crystal, case, functional, remark, result
bare Cu(111), "bis(ethylcyclopentadienyl)ruthenium adsorbed on a full inhibitor layer of butyl(dimethylamino)dimethylsilane (bound by SiMe2(nBu)(NMe2) → SiC8H20N* + ½ H2; 1.3 per nm²), 1.48 nm² cell", r2SCAN+rVV10, -, shortest distance from the molecule's H to an inhibitor's H 2.16 Å; height of the precursor's Ru above the undisturbed layer's top heavy atom 0.9 Å; net Bader charge of the adsorbed molecule -0.02 e
amorphous SiO₂ with 4.1×10¹⁴ OH/cm², "trihydrido(trimethylamine)aluminium adsorbed on a full inhibitor layer of (dimethylamino)trimethylsilane (bound by SiMe3(NMe2) + H* → SiC3H9* + C2H7N; 2.8 per nm²), A = 1.45 nm² per cell", r2SCAN+rVV10, one patch of a glass that a learned potential made; the slab has a lower form, shortest distance from the molecule's H to an inhibitor's H 2.33 Å; height of the precursor's Al above the undisturbed layer's top heavy atom 1.9 Å; net Bader charge of the adsorbed molecule 0.01 e
bare TiN(100), "tricarbonyl(trimethylenemethane)ruthenium adsorbed on a full inhibitor layer of octylphosphonic acid (bound by OctPO3H2 → PC8H18O3* + ½ H2; 5.0 per nm²), 1.78 nm² cell", r2SCAN+rVV10, -, shortest distance from the molecule's H to an inhibitor's H 2.15 Å; height of the precursor's Ru above the undisturbed layer's top heavy atom 2.2 Å; net Bader charge of the adsorbed molecule -0.01 e